First-principles data

Calculations on La substituting for Hf at the (101) twin boundary in monoclinic HfO2 (substituting on the most compressed Hf site, charge -1, one solute atom per 0.82 nm²) with DFT-r2SCAN (remark: not checked against measurements; no finite-size charge correction) yield an E_seg relative to a substitutional site in bulk HfO₂ (negative if bound) of -0.25 eV.